DFT results

## diamond cubic Si [Fd-3m], Ga on Si's site next to a vacancy of Si, net spin 1 μB at charge 0 and 2 μB at charge -1
HISS results
remark: the spin is unsure; such values missed their lab check
emission width at 0 K (electron capture at charge 0): 0.14 eV
emission width at 0 K (hole capture at charge -1): 0.06 eV

## aqueous cleavage of the Si-O bond of SiH-O at a corner of the cage Si4O6, whose other corners bear H (a cluster model of hydrogen silsesquioxane) by OH⁻, 3 further explicit waters, etchant at 1 mol/L, associative path
ωB97M-V/C-PCM//B3LYP-D4 results
remark: this method missed its lab check; the change with temperature is unreliable; rough, as its top isn't a saddle
log10 of the Eyring rate per bond in s⁻¹ (80 °C, 1 mol/L of etchant): 4.1

## amorphous multicomponent oxide with In, Ga and Zn cations in a mole ratio of 3:1:2, O atom (bonded to 1 In, 1 Ga and 1 Zn; 2.99 Å from the defect) at interstitial H (charge -1; as H on metal; nearest metals Ga at 1.6 Å, In at 2.2 Å, Zn at 3.2 Å, Zn at 3.3 Å and Zn at 3.3 Å)
r2SCAN results
remark: such values missed their lab check; a learned potential made the glass; usually not the lowest form at this charge
quadrupole coupling C_Q of ¹⁷O: 3.85 MHz
field-gradient asymmetry η: 0.75

## V_O near the a-SiO2/a-InGaZnO4 interface, model 2, 0.5 Å into the amorphous InGaZnO4 from interface 2, total charge 0, reaction: among the atoms of the O vacancy + H2, a step that breaks In-Si, Zn-O and H-H and forms In-O, In-O, In-O, In-H, Zn-O, Zn-O and Si-H
HISS results
remark: one path at one site in one model; not checked against measurements
reaction energy (final less initial state): -0.97 eV

## Ru(C5H5)(CO)2I in the solid state, molecular crystal, space group P21/c, 4 formula units per primitive cell, an ordered model of a disordered crystal
rev-vdW-DF2 results
density: 2.660 g/cm³
lattice constant along the unique axis: 9.890 Å
lowest optical phonon wavenumber at Γ: 9 cm-1

## BeO [P63mc], I1 stacking fault on (0001), under 2% tensile biaxial strain in the plane, repeated every 50 Å
HSE06 on r2SCAN geometries results
remark: not checked against measurements
calculated band gap narrowing: 0.031 eV
valence band edge relative to the perfect crystal's: 0.009 eV
conduction band edge relative to the perfect crystal's: -0.022 eV
calculated band gap without the fault: 9.124 eV

## amorphous InGaZnO4 of low density (4.75 g/cm³), In atom (bonded to 5 O; to 6 O without the defect; 2.61 Å from the defect) at an O vacancy holding one H (charge +1; as H on metal; the missing O was bonded to 2 In, 1 Ga and 1 Zn; nearest metals Zn at 2.1 Å, Ga at 2.2 Å, In at 2.6 Å, In at 2.7 Å and Ga at 3.3 Å)
LAK on r2SCAN geometries results
remark: such values missed their lab check, which had only other elements; a learned potential made the glass; the sign means little, as η is near 1
quadrupole coupling C_Q of ¹¹⁵In: 216 MHz

## wz-GaN:Zn,Sn with 16.7% Zn and 16.7% Sn as percentages of all cation sites, stress-free, one quasi-random Ga32Zn8Sn8N48 cell
r2SCAN+rVV10 results
remark: not checked against measurements
lattice constant a: 3.243 Å
lattice constant c: 5.270 Å

## the transition state of the gas-phase reaction Si(CH3)2(N(CH3)2)2 + Si(OCH3)(OSiH3)3 → Si(CH3)2(N(CH3)2)(OSi(OSiH3)3) + N(CH3)3, singlet path; second reactant: a molecular model of a methoxy group; surface modeled: silica
ωB97X-D3(BJ) results
C-N distance (forming bond): 2.06 Å
C-N Mayer bond order (forming bond): 0.44

## gaseous Ru(allyl)Br(CO)3, name: (allyl)bromotricarbonylruthenium
ωB97X-D3(BJ) results
smallest C-Ru-C angle: 94 degrees
largest C-Ru-C angle: 99 degrees
smallest C-Ru-allyl angle: 94 degrees
largest C-Ru-allyl angle: 130 degrees

## gaseous RuOF, name: fluorooxoruthenium
r2SCAN-D4//ωB97X-D3(BJ) results
remark: a ground state's spin is unsure
electronic energy of the quartet relative to the doublet: -0.03 eV

## gaseous Hhfac, 10 Pa in 100 Pa of N2, Hhfac: hexafluoroacetylacetone (enol), hfac: hexafluoroacetylacetonate
unimolecular rate theory on ωB97M-V//PBE0-D3(BJ) results
remark: this method missed its lab check on main-group rates; faster routes may be missing
log10 of an upper bound on the total one-step unimolecular decomposition rate in s⁻¹ (100 °C): -31.6
log10 of an upper bound on the total one-step unimolecular decomposition rate in s⁻¹ (200 °C): -20.5
log10 of an upper bound on the total one-step unimolecular decomposition rate in s⁻¹ (300 °C): -13.2
log10 of an upper bound on the total one-step unimolecular decomposition rate in s⁻¹ (400 °C): -8.1
temperature at which an upper bound on the total one-step unimolecular decomposition rate reaches 0.01 s⁻¹: 575 °C